DFT results

With hybrid DFT (HSE06), we obtain for the (110) surface of Sc3AuAl2 (space group P4/mmm) (4.8 Å film) a calculated band gap Eg of 0.0 eV.

Calculations on Zr5VRu4 (space group P4/mmm) with MACE-MPA-0 (machine-learned potential) (remark: not the ground state) yield a mean atomic volume of 18 A^3/atom.